{"compound": "gas-phase dissociative ionization e⁻ + Ta(NEtMe) → Ta + NEtMe⁺ (rearranged) + 2 e⁻", "method": "r2SCAN-D4//ωB97X-D3(BJ)", "remark": "not checked against measurements; an atom's spin-orbit lowering may be too small", "reaction threshold energy from thermochemistry at 0 K [eV]": 9.03}
{"compound": "gas-phase dissociative ionization e⁻ + LaMeCl2 → LaMeCl⁺ + Cl + 2 e⁻", "method": "r2SCAN-D4//ωB97X-D3(BJ)", "remark": "not checked against measurements", "reaction threshold energy from thermochemistry at 0 K [eV]": 10.85}
{"compound": "I⁻ production by DEA to gas-phase GaBr2I with GaBr2 as the neutral fragment", "method": "PBE0-D3(BJ)//ωB97X-D3(BJ)", "remark": "not checked against measurements", "reaction threshold energy from thermochemistry at 0 K [eV]": -0.13}
{"compound": "the gas-phase ion-pair formation e⁻ + ScH2(NH2) → ScH(NH2)⁺ (rearranged) + H⁻ + e⁻", "method": "r2SCAN-D4//ωB97X-D3(BJ)", "remark": "not checked against measurements; a ground state's spin is unsure", "reaction threshold energy from thermochemistry at 0 K [eV]": 8.72}
{"compound": "Cl⁻ production by DEA to gas-phase CrCl4 with CrCl3 as the neutral fragment", "method": "CCSD(T)//ωB97X-D3(BJ)", "remark": "not checked against measurements; some of this molecule's thresholds have a large triples correction", "reaction threshold energy from thermochemistry at 0 K [eV]": -0.95}
{"compound": "gas-phase ion-pair formation e⁻ + ZnMe(StBu) → Zn(StBu)⁺ + CH3⁻ + e⁻", "method": "PBE0-D3(BJ)//ωB97X-D3(BJ)", "remark": "not checked against measurements", "reaction threshold energy from thermochemistry at 0 K [eV]": 10.58}
{"compound": "gas-phase dissociative ionization e⁻ + dmp → (CH3)2NCH2CHCH2⁺ + H + 2 e⁻", "system": "parent molecule: 3-dimethylaminopropyl radical", "method": "B2GP-PLYP-D3(BJ)//ωB97X-D3(BJ)", "remark": "not checked against measurements", "reaction threshold energy from thermochemistry at 0 K [eV]": 9.00}
{"compound": "the gas-phase dissociative ionization e⁻ + AlFCl → AlF⁺ + Cl + 2 e⁻", "method": "ωB97M-V//ωB97X-D3(BJ)", "remark": "not checked against measurements", "reaction threshold energy from thermochemistry at 0 K [eV]": 12.47}
{"compound": "the gas-phase dissociative electron attachment e⁻ + In(CH2tBu)Cl2 → InCl2 + CH2tBu⁻", "method": "PBE0-D3(BJ)//ωB97X-D3(BJ)", "remark": "not checked against measurements", "reaction threshold energy from thermochemistry at 0 K [eV]": 2.58}
{"compound": "gas-phase ion-pair formation e⁻ + AlMe2(OSiH3) → AlMe2⁺ + SiH3O⁻ + e⁻", "method": "ωB97M-V//ωB97X-D3(BJ)", "remark": "not checked against measurements", "reaction threshold energy from thermochemistry at 0 K [eV]": 8.78}
{"compound": "the gas-phase ion-pair formation e⁻ + InMe(SiH3) → InMe⁺ + SiH3⁻ + e⁻", "method": "ωB97M-V//ωB97X-D3(BJ)", "remark": "not checked against measurements", "reaction threshold energy from thermochemistry at 0 K [eV]": 7.09}
{"compound": "the gas-phase ion-pair formation e⁻ + Ir(hfac)(C2H4) → Ir(C2H4)⁺ + hfac⁻ + e⁻", "system": "hfac: hexafluoroacetylacetonato", "method": "PBE0-D3(BJ)//ωB97X-D3(BJ)", "remark": "not checked against measurements", "reaction threshold energy from thermochemistry at 0 K [eV]": 7.47}
{"compound": "gas-phase dissociative ionization e⁻ + SiBr(NMe2) → Si(NMe2)⁺ + Br + 2 e⁻", "method": "B2GP-PLYP-D3(BJ)//ωB97X-D3(BJ)", "remark": "not checked against measurements", "reaction threshold energy from thermochemistry at 0 K [eV]": 10.12}
{"compound": "the gas-phase dissociative electron attachment e⁻ + GeH2(SMe2) → GeH(SMe2)⁻ (as loosely held pieces) + H", "method": "r2SCAN-D4//ωB97X-D3(BJ)", "remark": "not checked against measurements", "reaction threshold energy from thermochemistry at 0 K [eV]": 2.38}
{"compound": "reaction (COF)2(g) + e⁻ → OCFCO⁻(g, weakly bound fragment complex) + F(g)", "system": "parent molecule: oxalyl fluoride", "method": "ωB97M-V//ωB97X-D3(BJ)", "remark": "not checked against measurements", "reaction threshold energy from thermochemistry at 0 K [eV]": 2.52}
{"compound": "the gas-phase dissociative electron attachment e⁻ + RuHCl2 → RuHCl + Cl⁻", "method": "ωB97M-V//ωB97X-D3(BJ)", "remark": "not checked against measurements; a ground state's spin is unsure", "reaction threshold energy from thermochemistry at 0 K [eV]": 0.22}
{"compound": "F⁻ production by DEA to gas-phase SiH2FI with SiH2I as the neutral fragment", "method": "r2SCAN-D4//ωB97X-D3(BJ)", "remark": "not checked against measurements", "reaction threshold energy from thermochemistry at 0 K [eV]": 2.95}
{"compound": "gas-phase dissociative ionization e⁻ + GaH(OEt) → GaH⁺ + OEt + 2 e⁻", "method": "PBE0-D3(BJ)//ωB97X-D3(BJ)", "remark": "not checked against measurements; a structure keeps a stray imaginary mode", "reaction threshold energy from thermochemistry at 0 K [eV]": 10.60}
{"compound": "gas-phase dissociative ionization e⁻ + SiMe2F2 → SiMeF2 + CH3⁺ + 2 e⁻", "method": "PBE0-D3(BJ)//ωB97X-D3(BJ)", "remark": "not checked against measurements", "reaction threshold energy from thermochemistry at 0 K [eV]": 14.02}
{"compound": "gas-phase ion-pair formation e⁻ + NEt → CH3CHN⁺ (rearranged) + H⁻ + e⁻", "system": "parent molecule: ethylnitrene", "method": "B2GP-PLYP-D3(BJ)//ωB97X-D3(BJ)", "remark": "not checked against measurements", "reaction threshold energy from thermochemistry at 0 K [eV]": 7.11}
{"compound": "gas-phase dissociative electron attachment e⁻ + SiHMeCl → SiMeCl⁻ + H", "method": "B2GP-PLYP-D3(BJ)//ωB97X-D3(BJ)", "remark": "not checked against measurements", "reaction threshold energy from thermochemistry at 0 K [eV]": 1.62}
{"compound": "gas-phase EI fragmentation CrO2F2 + e⁻ → [CrOF2]⁺ + O + 2e⁻", "method": "B2GP-PLYP-D3(BJ)//ωB97X-D3(BJ)", "remark": "not checked against measurements; the double hybrid and the other functionals disagree", "reaction threshold energy from thermochemistry at 0 K [eV]": 16.36}
{"compound": "gas-phase ion-pair formation e⁻ + GaHMeCl → GaHCl⁺ + CH3⁻ + e⁻", "method": "PBE0-D3(BJ)//ωB97X-D3(BJ)", "remark": "not checked against measurements", "reaction threshold energy from thermochemistry at 0 K [eV]": 10.75}
{"compound": "gas-phase dissociative electron attachment e⁻ + AlCl(OtBu) → AlCl + OtBu⁻", "method": "PBE0-D3(BJ)//ωB97X-D3(BJ)", "remark": "not checked against measurements", "reaction threshold energy from thermochemistry at 0 K [eV]": 1.22}
{"compound": "the gas-phase ion-pair formation e⁻ + CClBrI → CClI⁺ + Br⁻ + e⁻", "method": "PBE0-D3(BJ)//ωB97X-D3(BJ)", "remark": "not checked against measurements", "reaction threshold energy from thermochemistry at 0 K [eV]": 7.73}
{"compound": "Cl⁻ production by DEA to gas-phase LaFCl2 with LaFCl as the neutral fragment", "method": "ωB97M-V//ωB97X-D3(BJ)", "remark": "not checked against measurements", "reaction threshold energy from thermochemistry at 0 K [eV]": 1.82}
{"compound": "gas-phase ion-pair formation e⁻ + Nb(O)Me2 → NbMe2⁺ + O⁻ + e⁻", "method": "B2GP-PLYP-D3(BJ)//ωB97X-D3(BJ)", "remark": "not checked against measurements", "reaction threshold energy from thermochemistry at 0 K [eV]": 13.18}
{"compound": "gas-phase dissociative electron attachment e⁻ + iPrNH2 → NHiPr + H⁻", "system": "parent molecule: isopropylamine", "method": "ωB97M-V//ωB97X-D3(BJ)", "remark": "not checked against measurements", "reaction threshold energy from thermochemistry at 0 K [eV]": 3.47}
{"compound": "gas-phase reaction e + WO2(OH)2 → OH⁺ + WO2(OH) + 2e", "method": "r2SCAN-D4//ωB97X-D3(BJ)", "remark": "not checked against measurements", "reaction threshold energy from thermochemistry at 0 K [eV]": 18.14}
{"compound": "dissociative electron attachment to gas-phase BH(NH3) producing BH⁻ and NH3", "method": "PBE0-D3(BJ)//ωB97X-D3(BJ)", "remark": "not checked against measurements; a ground state's spin is unsure", "reaction threshold energy from thermochemistry at 0 K [eV]": 0.47}
{"compound": "gas-phase reaction e + Ru(CO)(N2) → N2⁺ + Ru(CO) + 2e", "method": "r2SCAN-D4//ωB97X-D3(BJ)", "remark": "not checked against measurements", "reaction threshold energy from thermochemistry at 0 K [eV]": 16.65}
{"compound": "gas-phase dissociative electron attachment e⁻ + ZnEt(OSiMe3) → Zn(OSiMe3)⁻ + C2H5", "method": "PBE0-D3(BJ)//ωB97X-D3(BJ)", "remark": "not checked against measurements", "reaction threshold energy from thermochemistry at 0 K [eV]": 1.02}